{"formula": "bare W(110) slab", "case": "dichlorobis(cyclopentadienyl)hafnium adsorbed on a full inhibitor layer of aniline (bound by aniline → C6H6N* + ½ H2; 2.7 per nm²), 1.48 nm² cell, gas at 10 Pa", "xc": "transition-state theory on rev-vdW-DF2//r²SCAN+rVV10", "remark": "not checked against measurements; with estimated vibrations", "log10 of the equilibrium fractional coverage by the intact molecule at 250 °C, ignoring reactions": -7.1}
{"formula": "a-HfO2 with a surface OH coverage of 6.7 per nm²", "case": "tris(methylcyclopentadienyl)yttrium adsorbed on a full inhibitor layer of aniline (bound by aniline + OH* → C6H6N* + H2O; 4.2 per nm²), 1.19 nm² cell, gas at 10 Pa", "xc": "transition-state theory on HSE06-D3(BJ)//r²SCAN+rVV10", "remark": "not checked against measurements; one patch of a glass that a learned potential made; with estimated vibrations", "log10 of the equilibrium fractional coverage by the intact molecule at 250 °C, ignoring reactions": -6.4}
{"formula": "pristine (100) surface of TiN", "case": "tricarbonyl(trimethylenemethane)ruthenium adsorbed on a full inhibitor layer of 1,3-dimethylimidazol-2-ylidene (bound by IMe → C5H7N2* + ½ H2; 3.4 per nm²), 1.78 nm² cell, gas at 10 Pa", "xc": "transition-state theory on optB88-vdW//r²SCAN+rVV10", "remark": "not checked against measurements; its electronic state is in doubt; with estimated vibrations", "log10 of the equilibrium fractional coverage by the intact molecule at 250 °C, ignoring reactions": -6.0}
{"formula": "amorphous WO3 with 4.1 OH per nm² (a model of tungsten's native oxide)", "case": "MoCl5 adsorbed on a full inhibitor layer of ethanol (bound by EtOH + OH* → C2H5O* + H2O; 3.4 per nm²), less one molecule per cell,, 1.46 nm² cell, gas at 10 Pa", "xc": "transition-state theory on optB88-vdW//r²SCAN+rVV10", "remark": "not checked against measurements; one patch of a glass that a learned potential made; with estimated vibrations", "log10 of the equilibrium fractional coverage by the intact molecule at 400 °C, ignoring reactions": -5.8}
{"formula": "amorphous Al2O3 with 7.2 OH per nm²", "case": "bis(acetylacetonato)dioxomolybdenum adsorbed on a full inhibitor layer of (dimethylamino)trimethylsilane (bound by SiMe3(NMe2) + H* → SiC3H9* + C2H7N; 2.7 per nm²), less one molecule per cell,, 1.11 nm² cell, gas at 10 Pa", "xc": "transition-state theory on ωB97M-V//r²SCAN+rVV10", "remark": "not checked against measurements; crowded by its periodic images; one patch of a glass that a learned potential made; the slab has a lower form; with estimated vibrations", "log10 of the equilibrium fractional coverage by the intact molecule at 250 °C, ignoring reactions": -1.5}
{"formula": "bare Cu(111) slab", "case": "tricarbonyl(trimethylenemethane)ruthenium adsorbed on a full inhibitor layer of diethyl sulfide (bound by Et2S → C4H9S* + ½ H2; 2.7 per nm²), less one molecule per cell,, 1.48 nm² cell, gas at 10 Pa", "xc": "transition-state theory on optB88-vdW//r²SCAN+rVV10", "remark": "not checked against measurements; the inhibitors move aside, over an unknown barrier; with estimated vibrations", "log10 of the equilibrium fractional coverage by the intact molecule at 250 °C, ignoring reactions": -11.3}
{"formula": "α-cristobalite SiO2(101) surface with 4.9 Si-H groups per nm²", "case": "(1-ethyl-1,4-cyclohexadiene)(ethylbenzene)ruthenium adsorbed, 1.63 nm² cell, gas at 10 Pa", "xc": "transition-state theory on ωB97M-V//r²SCAN+rVV10", "remark": "not checked against measurements", "log10 of the equilibrium fractional coverage by the intact molecule at 250 °C, ignoring reactions": -7.4}
{"formula": "Si(100)-(2×1), with one NH2 and one H on each dimer, and every NH2 on the same side of the row", "case": "MoCl5 adsorbed on a full inhibitor layer of butanethiol (bound by BuSH + NH2* → C4H9S* + NH3; 3.4 per nm²), less one molecule per cell,, 1.18 nm² cell, gas at 10 Pa", "xc": "transition-state theory on r²SCAN+rVV10", "remark": "not checked against measurements; with estimated vibrations", "log10 of the equilibrium fractional coverage by the intact molecule at 400 °C, ignoring reactions": -5.8}
{"formula": "H-terminated 4H-SiC(0001) (one H per surface Si atom)", "case": "tricarbonyl(2,3-dimethylbutadiene)ruthenium adsorbed, 0.98 nm² cell, gas at 10 Pa", "xc": "transition-state theory on optB88-vdW//r²SCAN+rVV10", "remark": "not checked against measurements; on the hexagonally stacked one of this polytype's two terraces", "log10 of the equilibrium fractional coverage by the intact molecule at 250 °C, ignoring reactions": -8.6}
{"formula": "hydroxylated rutile SnO2(110), with 4.7 terminal OH and 4.7 bridging OH per nm²", "case": "tricarbonyl(trimethylenemethane)ruthenium adsorbed on a full inhibitor layer of (dimethylamino)trimethylsilane (bound by SiMe3(NMe2) + H* → SiC3H9* + C2H7N; 2.3 per nm²), less one molecule per cell,, 1.29 nm² cell, gas at 10 Pa", "xc": "transition-state theory on r²SCAN+rVV10", "remark": "not checked against measurements; sensitive to the slab's thickness; with estimated vibrations", "log10 of the equilibrium fractional coverage by the intact molecule at 250 °C, ignoring reactions": -7.6}
{"formula": "bare Mo(110) slab", "case": "MoO2Cl2 adsorbed on a full inhibitor layer of benzenethiol (bound by PhSH → C6H5S* + ½ H2; 2.0 per nm²), 1.54 nm² cell, gas at 10 Pa", "xc": "transition-state theory on r²SCAN+rVV10", "remark": "not checked against measurements; the inhibitors move aside, over an unknown barrier; with estimated vibrations", "log10 of the equilibrium fractional coverage by the intact molecule at 400 °C, ignoring reactions": 0.0}
{"formula": "pristine (110) surface of NiAl", "case": "bis(ethylcyclopentadienyl)ruthenium adsorbed on a full inhibitor layer of butanethiol (bound by BuSH → C4H9S* + ½ H2; 6.5 per nm²), less one molecule per cell,, 0.92 nm² cell, gas at 10 Pa", "xc": "transition-state theory on r²SCAN+rVV10", "remark": "not checked against measurements; the reference layer relaxed to a lower form; with estimated vibrations", "log10 of the equilibrium fractional coverage by the intact molecule at 250 °C, ignoring reactions": -7.9}
{"formula": "amorphous Si3N4 with 4.3 NH2 and 4.3 NH per nm²", "case": "tetrakis(dimethylamido)hafnium adsorbed on a full inhibitor layer of 1,2-ethanedithiol (bound by ethanedithiol + NH2* → C2H5S2* + NH3; 3.4 per nm²), 1.16 nm² cell, gas at 10 Pa", "xc": "transition-state theory on ωB97M-V//r²SCAN+rVV10", "remark": "not checked against measurements; one patch of a glass that a learned potential made; the reference layer relaxed to a lower form; the slab has a lower form; with estimated vibrations", "log10 of the equilibrium fractional coverage by the intact molecule at 250 °C, ignoring reactions": -7.3}
{"formula": "bare Ru(0001)", "case": "tetrakis(dimethylamido)hafnium adsorbed on a full inhibitor layer of phenol (bound by phenol → C6H5O* + ½ H2; 2.5 per nm²), 1.57 nm² cell, gas at 10 Pa", "xc": "transition-state theory on rev-vdW-DF2//r²SCAN+rVV10", "remark": "not checked against measurements; with estimated vibrations", "log10 of the equilibrium fractional coverage by the intact molecule at 250 °C, ignoring reactions": -8.9}
{"formula": "wurtzite CoO(0001) with 5.7 bridging OH per nm² (a model of cobalt's native oxide)", "case": "tricarbonyl(trimethylenemethane)ruthenium adsorbed on a full inhibitor layer of butanethiol (bound by BuSH + OH* → C4H9S* + H2O; 5.7 per nm²), less one molecule per cell,, 1.40 nm² cell, gas at 10 Pa", "xc": "transition-state theory on optB88-vdW//r²SCAN+rVV10", "remark": "not checked against measurements; this method nearly closes the oxide's gap; with estimated vibrations", "log10 of the equilibrium fractional coverage by the intact molecule at 250 °C, ignoring reactions": -8.1}
{"formula": "bare Pt(111) slab", "case": "tris(acetylacetonato)ruthenium adsorbed, 1.67 nm² cell, gas at 10 Pa", "xc": "transition-state theory on r²SCAN+rVV10", "remark": "its electronic state is in doubt; the adsorbed molecule has a nearly broken bond", "log10 of the equilibrium fractional coverage by the intact molecule at 250 °C, ignoring reactions": 0.0}
{"formula": "NH2/NH3-terminated AlN(0001) (75%/25% of top-layer Al sites) after N-H* + MoO2Br2 → N-MoO2Br* + HBr", "case": "H2 adsorbed, 1.00 nm² cell, gas at 10 Pa", "xc": "transition-state theory on rev-vdW-DF2//r²SCAN+rVV10", "remark": "not checked against measurements; the polar slab has an unscreened field; the precursor's own reaction is doubtful", "log10 of the equilibrium fractional coverage by the intact molecule at 250 °C, ignoring reactions": -7.5}
{"formula": "H-terminated Co(0001) with one H atom in every fcc hollow", "case": "Mo(CO)6 adsorbed, 0.84 nm² cell, gas at 10 Pa", "xc": "transition-state theory on r²SCAN+rVV10", "remark": "not checked against measurements; another reaction may be faster", "log10 of the equilibrium fractional coverage by the intact molecule at 250 °C, ignoring reactions": -8.9}
{"formula": "bare Si-Co-Si-terminated CoSi2(111) surface", "case": "MoF6 adsorbed, 1.10 nm² cell, gas at 10 Pa", "xc": "transition-state theory on optB88-vdW//r²SCAN+rVV10", "remark": "not checked against measurements; includes a rearrangement of the surface; the adsorbed molecule has a nearly broken bond", "log10 of the equilibrium fractional coverage by the intact molecule at 250 °C, ignoring reactions": 0.0}
{"formula": "amorphous Ta2O5 with 4.7 OH/nm² after O-H* + Mo(C6H6)2 → O-Mo(C6H6)(C6H6·H)*", "case": "H2 adsorbed, 1.27 nm² cell, gas at 10 Pa", "xc": "transition-state theory on ωB97M-V//r²SCAN+rVV10", "remark": "not checked against measurements; one patch of a glass that a learned potential made; the slab has a lower form", "log10 of the equilibrium fractional coverage by the intact molecule at 250 °C, ignoring reactions": -7.3}
{"formula": "bare C54-TiSi2(001)", "case": "MoO2Cl2 adsorbed on a full inhibitor layer of butylphosphonic acid (bound by BuPO3H2 → PC4H10O3* + H*; 3.8 per nm²), less one molecule per cell,, 1.57 nm² cell, gas at 10 Pa", "xc": "transition-state theory on optB88-vdW//r²SCAN+rVV10", "remark": "not checked against measurements; the slab has a lower form; with estimated vibrations", "log10 of the equilibrium fractional coverage by the intact molecule at 400 °C, ignoring reactions": -2.9}
{"formula": "unpassivated (010)-oriented NiSi (Pnma axes, with b the smallest lattice constant)", "case": "MoO2Cl2 adsorbed on a full inhibitor layer of aniline (bound by aniline → C6H6N* + H*; 2.7 per nm²), less one molecule per cell,, 1.13 nm² cell, gas at 10 Pa", "xc": "transition-state theory on r²SCAN+rVV10", "remark": "not checked against measurements; the slab has a lower form; with estimated vibrations", "log10 of the equilibrium fractional coverage by the intact molecule at 400 °C, ignoring reactions": 0.0}
{"formula": "hydroxylated monoclinic ZrO2(-111) facet bearing 4.5 bridging OH groups per square nanometer", "case": "tricarbonyl(trimethylenemethane)ruthenium adsorbed on a full inhibitor layer of ethanol (bound by EtOH + OH* → C2H5O* + H2O; 4.5 per nm²), 1.33 nm² cell, gas at 10 Pa", "xc": "transition-state theory on rev-vdW-DF2//r²SCAN+rVV10", "remark": "not checked against measurements; with estimated vibrations", "log10 of the equilibrium fractional coverage by the intact molecule at 250 °C, ignoring reactions": -10.4}
{"formula": "a-TiO2 (4.1 OH nm⁻²) bearing O-Mo(CO)3(cht·H)* from O-H* + Mo(cht)(CO)3 → O-Mo(CO)3(cht·H)*", "case": "H2 adsorbed, 1.46 nm² cell, gas at 10 Pa", "xc": "transition-state theory on HSE06-D3(BJ)//r²SCAN+rVV10", "remark": "not checked against measurements; one patch of a glass that a learned potential made", "log10 of the equilibrium fractional coverage by the intact molecule at 250 °C, ignoring reactions": -8.6}